Simulation summary

[MACE-MPA-0 (machine-learned potential)] TiMgLi₂O₄(100) surface (I-4m2, no. 119), 8.1 Å film: surface energy = 0.53 J/m²
[GAM] AgLi₂AsS₄(100) surface (I-42m, no. 121), 11.1 Å film (remark: doubtful: it includes the strain energy of another functional's geometry): surface energy = 0.45 J/m²